DFT results

reaction Ni(tmeda)Cl2(g) + 2 SiH2I2(g) → NiSi(s) + tmeda(g) + SiCl2(g) + 2 H2(g) + 2 I2(g), tmeda: tetramethylethylenediamine; optB88-vdW//rev-vdW-DF2 (remark: this method missed its lab check, putting depositions too far uphill); electronic energy of reaction: 2.19 eV; free energy of reaction, ΔGr, at 200 °C and a partial pressure of 1 bar for each gas: 0.05 eV; free energy of reaction, ΔGr, at 300 °C and a partial pressure of 1 bar for each gas: -0.34 eV; free energy of reaction, ΔGr, at 400 °C and a partial pressure of 1 bar for each gas: -0.73 eV
one Hf atom on suspended single-layer 1H-MoSe2 containing one Mo vacancy; rev-vdW-DF2 on r²SCAN+rVV10 geometries (remark: not checked against measurements; a trap on the path costs more to leave; leaving the opening costs more); ΔE‡ for passage through the sheet, relative to the landing site: 0.12 eV
N dangling bond (backed by three Ga) with added F near the interface of Al2O3 on GaN(0001), 1.3 Å from the Al2O3/N-face GaN(000-1) interface (interface 2), on the GaN side; r2SCAN meta-GGA (remark: one site in one model; the site was built around H, so may be tight; a lower structure may be missing; the passivant doesn't stay bonded at the defect; the defect moves or rebonds away from this site; not checked against measurements); Eb(F) at constant q = -1 (vs. free F atom, Eb > 0 means bound): 2.66 eV; energy released on binding a free F atom with the Fermi level in the middle of the GaN band gap: 2.66 eV; BE w.r.t. free F atom (positive = bound, EF at GaN CB edge): 3.59 eV
germanium dangling bond back-bonded to three germanium atoms near the interface of GeO2 with Ge(001) (model #2), 0.2 Å into the Ge from interface 2, total charge 0, reaction: Ge• + H2 → Ge-H + H; LC-ωPBE (remark: one path at one site in one model; the released atom ends up bonded, not free; not checked against measurements); initial-state energy relative to the isolated neutral dangling bond and gas-phase H2: 0.16 eV; ETS relative to neutral DB + H2(g): 1.40 eV; EFS relative to neutral DB + H2(g): -0.12 eV; ΔE(∞), reactants and products each at infinite separation: 1.18 eV
ZnTe (space group F-43m), Ga on Zn's site; r²SCAN+rVV10 (remark: this charge state isn't settled); Bader charge of the Ga atom in charge state +1: 0.74 e; Bader charge of the Ga atom in charge state -1: 0.35 e
W (space group Im-3m), W-site Bi impurity at the edge dislocation (b = 1/2⟨111⟩), b = 1/2⟨111⟩, ξ ∥ ⟨112⟩, (110) glide plane, defect repeated periodically every 7.7 Å along the line; DFT (PBEsol); nearest-neighbor distance of Bi in the bulk: 2.81 angstrom; Lowdin charge of Bi, bulk: 0.05 e
C-type Sc2O3, oxygen divacancy (V_O–V_O), in the q = 0 charge state; r2SCAN meta-GGA (remark: such values missed their lab check); initial-state ΔBE(O 1s) vs. defect-free crystal (single atom at r = 3.0 Å from defect center): -0.01 eV; initial-state O 1s BE shift vs. the perfect crystal (avg. of 2 atoms, 3.2 Å from defect center): 0.13 eV; initial-state O 1s BE shift vs. the perfect crystal (avg. of 2 atoms, 3.3 Å from defect center): 0.08 eV; initial-state O 1s BE shift vs. the perfect crystal (avg. of 2 atoms, 3.9 Å from defect center): 0.03 eV; initial-state O 1s BE shift vs. the perfect crystal (avg. of 2 atoms, 4.0 Å from defect center): 0.05 eV
a-InGaZnO (In:Ga:Zn = 1:3:6), H atom (neighbours Ga at 1.77 Å (which has 3 O), Zn at 1.86 Å (3 O), Zn at 2.02 Å (3 O); nearest O at 2.70 and 2.73 Å) at an O vacancy holding one H (charge 0; as H on metal; the missing O was bonded to 1 Ga and 3 Zn; nearest metals Ga at 1.8 Å, Zn at 1.9 Å, Zn at 2.2 Å, Zn at 2.7 Å and Zn at 3.3 Å); LAK on r²SCAN geometries (remark: a learned potential made the glass; this form is never the stable one in HSE06); spin-up minus spin-down s-electron count in the atomic PAW sphere: 0.001 electrons